pyrochlore-type indium disilicate, Pt_In, 1 out of 8 / vdW-DF-C09 (remark: doubtful) / calculated largest E_g near the Fermi energy: 0.532 eV
lanthanum copper oxytelluride (LaCuOTe) (P4/nmm) / HSE / calculated largest E_g near the Fermi energy: 2.248 eV / calculated HOMO-LUMO gap: 2.248 eV [measured: band gap = 2.3 eV (ZrCuSiAs type, direct)]